DFT results

orthorhombic Mg₂Pd₅Te (space group #55) by DFT (r2SCAN) -> mean interband ε2 from 800 to 2500 nm 32
tetragonal TiTaPd (space group #129) by DFT (r2SCAN) -> mean interband ε2 from 800 to 2500 nm 38
monoclinic CuNb₂Te₄ (space group #6) by DFT (r2SCAN) -> mean interband ε2 from 800 to 2500 nm 17
tetragonal La₂Sc₂Ga₂O (space group #139) by DFT (r2SCAN) -> mean interband ε2 from 800 to 2500 nm 31
orthorhombic AuRhSnS₃ (space group #63) by DFT (r2SCAN) -> mean interband ε2 from 800 to 2500 nm 12
La3Ir2O (space group C2/c) by DFT (r2SCAN) -> mean interband ε2 from 800 to 2500 nm 21
monoclinic Zr₄Ir₂In₅ (space group #10) by DFT (r2SCAN) -> mean interband ε2 from 800 to 2500 nm 39
orthorhombic Nb₅Ru₆Au (space group #71) by DFT (r2SCAN) -> mean interband ε2 from 800 to 2500 nm 42
hexagonal La₃PtCu₂In₃ (space group #189) by DFT (r2SCAN) -> mean interband ε2 from 800 to 2500 nm 33
tetragonal SrScHfPt₂ (space group #119) by DFT (r2SCAN) -> mean interband ε2 from 800 to 2500 nm 27
LuRhIn (space group Pnma) by DFT (r2SCAN) -> mean interband ε2 from 800 to 2500 nm 37
TiTe3 (space group Cmcm) by r2SCAN+rVV10 -> mean interband ε2 from 800 to 2500 nm 16